Q: What does MACE-MPA-0 (machine-learned potential) give for CuV₂Se₆ (C2/m, no. 12) (remark: doubtful: it includes the strain energy of another functional's geometry)?
A: The formation energy per atom is -0.44 eV/atom.

Q: What does DFT (PBEsol) give for B3AlSb3As (Pmm2)?
A: The formation energy per atom is 0.29 eV/atom.

Q: What does DFT (PBEsol) give for MgHg₂Zn₃Se₆ (Pmm2, no. 25)?
A: The formation energy per atom is -0.58 eV/atom.

Q: What does hybrid DFT (HSE06) give for HgSnSe (P3m1, no. 156) (remark: doubtful: it includes the strain energy of another functional's geometry)?
A: The formation energy per atom is -0.19 eV/atom.

Task: estimate the hybrid DFT (HSE06) result for In3CuO (P4/mbm) (remark: doubtful: it includes the strain energy of another functional's geometry).
Answer: formation energy per atom -0.07 eV/atom

Q: What does DFT (PBEsol) give for ScAuPd4 (F-43m)?
A: The formation energy per atom is -0.47 eV/atom.

Q: What does revTPSS give for Si₄CN₃ (Cmmm, no. 65) (remark: doubtful: it includes the strain energy of another functional's geometry)?
A: The formation energy per atom is 0.23 eV/atom.

Task: estimate the DFT (PBEsol) result for Hf2ZrSiO8 (P-42m).
Answer: formation energy per atom -3.43 eV/atom